r2SCAN run on Ca2RuO4 in P21/c, (11-1) surface, ending in O over Ca finished: workfunction = 3.41 eV
r2SCAN+rVV10 run on wurtzite BiIn (0001), Bi termination above In finished: workfunction = 4.01 eV
r2SCAN run on RhNiP (100) in P4/nmm, #129, RhNiP termination above RhNiP finished: workfunction = 4.98 eV
r2SCAN run on pyrochlore Ir₂La₂O₇ (110), LaIrO₃ termination above 2 O finished: workfunction = 4.15 eV
r2SCAN run on Cu₃YbBa₂O₇ (011) in Pmmm, #47, half a layer of O termination above O and Cu finished: workfunction = 4.32 eV
r2SCAN run on AlZn₃Sr₄ (010) in Pmm2, #25, Sr₂Zn₂ termination above Sr₂ZnAl finished: workfunction = 2.96 eV
r2SCAN run on YTiGe in I4/mmm, (101) surface, ending in Ge over Ti finished: workfunction = 4.58 eV
r2SCAN run on Hf2CuAu in P4mm, (001) surface, ending in Au over Hf finished: workfunction = 4.55 eV
r2SCAN run on ErFe2Si2 in I4/mmm, (001) surface, ending in Si over 2 Fe finished: workfunction = 4.62 eV
r2SCAN run on AuPdSe₄ (100) in P2/m, #10, Se termination above Se and PdAu finished: workfunction = 5.57 eV
r2SCAN run on Ge₇Si₂₅ (001) in P1, #1, Ge₃Si termination above 4 Si finished: workfunction = 4.80 eV
r2SCAN run on Ca₁₀Si₆F (001) in I4̄2m, #121, half a layer of Si₂F termination above 2 Ca finished: workfunction = 3.51 eV